DFT results

antiparallel bilayer of PtS2 on H-MoTe2 sliding from AbA BaC to AbA CbA stacking, sites lettered from the bottom, anions in capitals, strained to a common lattice
functional: optB86b-vdW
remark: not checked against measurements; sensitive to the choice of valence shells
layer-layer binding energy in the AbA BaC registry: 24.15 meV Å⁻²
energy barrier along the sliding pathway from the AbA BaC-stacked structure: 25.65 meV per unit cell
sliding energy barrier per unit area from AbA BaC stacking: 2.375 meV Å⁻²
sliding barrier (out of AbA CbA stacking): 16.59 meV per unit cell
ideal interlayer shear strength for sliding from AbA BaC stacking: 519 MPa

gaseous SiH3(NCO)⁺, doublet, cation of: (isocyanato)silane
functional: ωB97X-D3(BJ)
ZPE correction: 0.979 eV
highest vibrational frequency in the harmonic approximation: 2344 cm⁻¹

bixbyite In2O3, vacancy–F defect pair (v(In)–F(O)), charge -1, spin 1/2, on the In site with 6 O at a mean 2.19 Å, about C1 symmetry, nucleus: O with 4 In at 2.17 to 2.26 Å, 2.66 Å from the atom with the most spin
functional: r2SCAN on HSE06 geometries
remark: this charge is never the stable one
¹⁷O CQ: -0.92 MHz
N↑ − N↓ in the atom's Voronoi cell: 0.085 electrons

amorphous Al2O3 surface bearing 7.2 OH groups per nm², reaction O-[C4H12NSi]* + Mo(NMe2)4 → O-Mo(NMe2)3* + [C4H12NSi]NMe2 (Mo(NMe2)4 = tetrakis(dimethylamido)molybdenum) at a full inhibitor layer of bis(dimethylamino)dimethylsilane (bound by SiMe2(NMe2)2 + H* → SiC4H12N* + C2H7N; 1.8 per nm²), 1.11 nm² cell
functional: rev-vdW-DF2//r2SCAN+rVV10
remark: not checked against measurements; one patch of a glass that a learned potential made; the slab has a lower form
reaction energy from the separated reactants to the separated products: 0.76 eV

isolated neutral C–Ag atom pair, lowest electronic state found, spin-unrestricted
functional: scalar-relativistic MP2
remark: unlike r2SCAN's
net unpaired electron count at an internuclear distance of 1 Å: 1
net unpaired electron count at an internuclear distance of 1.1 Å: 1
net unpaired electron count at an internuclear distance of 1.2 Å: 1
net unpaired electron count at an internuclear distance of 1.3 Å: 1
net unpaired electron count at an internuclear distance of 1.4 Å: 1
net unpaired electron count at an internuclear distance of 1.5 Å: 1

a-SiBCN (8 at.% H, Si28B24N54C8H10 supercell), one Ar atom, at one cell's bottleneck, in a ring of 4 Si, 4 B, 2 C and 6 N atoms, centred 1.71 Å from the nearest atom of the undisturbed glass, closest contact Ar to H 2.22 Å
functional: transition-state theory on r2SCAN+rVV10
remark: not checked against measurements; the glass is a bond-switching model; may hold only below about 10^5 Pa; uncertain by an order of magnitude or more; a real film may be far more permeable
log₁₀[P/(mol m⁻¹ s⁻¹ Pa⁻¹)] (that cell, dilute gas, 25 °C): -38.3

amorphous SiO2 with 4.1 OH per nm², reaction [C2H3O2]* + HfCp2Cl2 → Cl* + [C2H3O2]Hf(C5H5)2Cl (HfCp2Cl2 = dichlorobis(cyclopentadienyl)hafnium) at a full inhibitor layer of acetic acid (bound by AcOH + OH* → C2H3O2* + H2O; 3.4 per nm²), less one molecule per cell,, 1.45 nm² cell
functional: r2SCAN+rVV10
remark: not checked against measurements; one patch of a glass that a learned potential made; the slab has a lower form
transition-state energy relative to the separated reactants: 1.48 eV
reaction barrier from the adsorbed state: 2.43 eV
reaction energy to the adsorbed products, relative to the separated reactants: -0.19 eV
reaction energy from the separated reactants to the separated products: 0.44 eV

β-Si3N4 (P63/m, No. 176), Sn incorporated on the Si sublattice, charge -1, spin 1/2, about Cs symmetry, nucleus: N with 3 Si at 1.74 to 1.77 Å, 3.03 Å from the atom with the most spin
functional: PBEsol on HSE06 geometries
remark: this charge is never the stable one
a_iso(¹⁴N): 2.48 MHz
¹⁴N dipolar HFCC A_dip (A∥ = A_iso + 2A_dip): 0.99 MHz
CQ(¹⁴N): -2.27 MHz
N↑ − N↓ in the atom's Voronoi cell: 0.042 electrons

θ-TaN (P-6m2, No. 187), r2SCAN structure
functional: PBEsol + Boltzmann transport with a constant relaxation time
remark: the same calculation in r2SCAN missed its lab check on Hall coefficients for a constant mean free path; its Fermi surface is small, so slight doping could change this greatly
ordinary low-field Hall coefficient RH for B ∥ a at 295 K (negative for electrons): 328 ×10⁻¹⁰ m³/C
low-field ordinary RH (295 K, H ∥ c): 248 ×10⁻¹⁰ m³/C
ordinary ⟨RH⟩ (295 K, B → 0, orientation average): 302 ×10⁻¹⁰ m³/C

Pca2₁ Hf0.5Zr0.5O2 with 6.25% Ta on cation sites and 3.12% N on anion sites, stress-free, one quasi-random Hf15Zr15Ta2O62N2 cell
functional: r2SCAN+rVV10
CN_eff(O): 3.4
average bond length of O: 2.134 angstrom
CN_eff(N): 3.6
average bond length of N: 2.100 angstrom

3C-SiC (F-43m, No. 216), native C interstitial, 3C polytype, charge 0, spin 1, about D2d symmetry
functional: DFT-HSE06
total spin-up minus spin-down population of the C atoms: 1.67 electrons
total spin-up minus spin-down population of the Si atoms: 0.33 electrons

the reaction AlHF2* → AlHF* + F* on Ru(0001)
functional: rev-vdW-DF2
remark: this method missed its lab check
activation energy from the adsorbed reactant: 0.97 eV
energy of the activated complex relative to the reactant in the gas phase: -1.44 eV